antimonselite (Sb2Se3), zinc in an interstitial position by DD-RSH-CAM => r_min(Zn–Se), charge state q = +2 2.44 Å, r_min(Zn–Se), charge state q = 0 2.48 Å